r2SCAN shifted to the HSE06 gap gives Y₃AuS₆ (space group P1̄, No. 2) a computed absorption onset relative to the band gap of 0.19 eV, an energy at which direct absorption first reaches 10 per micrometre of 2.16 eV, an optical absorption coefficient for vertical transitions at a wavelength of 589 nm of 6.9 per μm and an ideal solar conversion efficiency of a 0.5 micron thick PV cell without phonon-assisted absorption of 25.0 %.

r2SCAN shifted to the HSE06 gap predicts that RbNaOsO₄ (space group I4̄, No. 82) has a computed absorption onset relative to the band gap of 0.16 eV, an energy at which direct absorption first reaches 10 per micrometre of 2.82 eV, an optical absorption coefficient for vertical transitions at a wavelength of 589 nm of 0.00 per μm and an ideal solar conversion efficiency of a 0.5 micron thick PV cell without phonon-assisted absorption of 5.3 %.

r2SCAN+rVV10 shifted to the HSE06 gap predicts that Ba₂ZnBi₂ (space group Ibam, No. 72) has a computed absorption onset relative to the band gap of 0.39 eV, an energy at which direct absorption first reaches 10 per micrometre of 1.60 eV, an optical absorption coefficient for vertical transitions at a wavelength of 589 nm of 31 per μm and an ideal solar conversion efficiency of a 0.5 micron thick PV cell without phonon-assisted absorption of 12.8 %.

r2SCAN+U+rVV10 shifted to the HSE06 gap gives TlPbVBr₆ (space group P312, No. 149) a computed absorption onset relative to the band gap of 0.05 eV, an energy at which direct absorption first reaches 10 per micrometre of 3.87 eV, an optical absorption coefficient for vertical transitions at a wavelength of 589 nm of 0.00 per μm and an ideal solar conversion efficiency of a 0.5 micron thick PV cell without phonon-assisted absorption of 18.9 %.

r2SCAN+U shifted to the HSE06 gap gives MnV₃O₈ (space group C2, No. 5) a computed absorption onset relative to the band gap of 0.10 eV, an energy at which direct absorption first reaches 10 per micrometre of 2.63 eV, an optical absorption coefficient for vertical transitions at a wavelength of 589 nm of 0.00 per μm and an ideal solar conversion efficiency of a 0.5 micron thick PV cell without phonon-assisted absorption of 12.3 %.

r2SCAN shifted to the HSE06 gap predicts that Sr₂Ag(PO₄)₂ (space group C2/m, No. 12) has a computed absorption onset relative to the band gap of 0.12 eV, an energy at which direct absorption first reaches 10 per micrometre of 2.32 eV, an optical absorption coefficient for vertical transitions at a wavelength of 589 nm of 0.00 per μm and an ideal solar conversion efficiency of a 0.5 micron thick PV cell without phonon-assisted absorption of 8.2 %.

r2SCAN shifted to the HSE06 gap gives Li₃Tm₃ZrS₈ (space group R3̄m, No. 166) (remark: 4f levels left out) a computed absorption onset relative to the band gap of 0.25 eV, an energy at which direct absorption first reaches 10 per micrometre of 3.47 eV, an optical absorption coefficient for vertical transitions at a wavelength of 589 nm of 0.00 per μm and an ideal solar conversion efficiency of a 0.5 micron thick PV cell without phonon-assisted absorption of 7.5 %.

r2SCAN+rVV10 shifted to the HSE06 gap gives BeSiSb₂ (space group I4̄2d, No. 122) a computed absorption onset relative to the band gap of 1.27 eV, an energy at which direct absorption first reaches 10 per micrometre of 2.44 eV, an optical absorption coefficient for vertical transitions at a wavelength of 589 nm of 0.24 per μm and an ideal solar conversion efficiency of a 0.5 micron thick PV cell without phonon-assisted absorption of 6.5 %.

r2SCAN shifted to the HSE06 gap predicts that ScOsO₄ (space group P2₁/c, No. 14) has a computed absorption onset relative to the band gap of 0.10 eV, an energy at which direct absorption first reaches 10 per micrometre of 2.23 eV, an optical absorption coefficient for vertical transitions at a wavelength of 589 nm of 0.00 per μm and an ideal solar conversion efficiency of a 0.5 micron thick PV cell without phonon-assisted absorption of 17.3 %.

r2SCAN shifted to the HSE06 gap gives IrSn₃S (space group C2/c, No. 15) a computed absorption onset relative to the band gap of 0.51 eV, an energy at which direct absorption first reaches 10 per micrometre of 1.31 eV, an optical absorption coefficient for vertical transitions at a wavelength of 589 nm of 41 per μm and an ideal solar conversion efficiency of a 0.5 micron thick PV cell without phonon-assisted absorption of 9.8 %.

r2SCAN+U shifted to the HSE06 gap gives ZnWF6 (space group R-3) a computed absorption onset relative to the band gap of 2.75 eV, an energy at which direct absorption first reaches 10 per micrometre of 6.11 eV, an optical absorption coefficient for vertical transitions at a wavelength of 589 nm of 0.00 per μm and an ideal solar conversion efficiency of a 0.5 micron thick PV cell without phonon-assisted absorption of 2.2 %.

r2SCAN shifted to the HSE06 gap predicts that Nd2MoN4 (space group Fddd) (remark: 4f levels left out) has a computed absorption onset relative to the band gap of 0.39 eV, an energy at which direct absorption first reaches 10 per micrometre of 3.28 eV, an optical absorption coefficient for vertical transitions at a wavelength of 589 nm of 0.11 per μm and an ideal solar conversion efficiency of a 0.5 micron thick PV cell without phonon-assisted absorption of 12.9 %.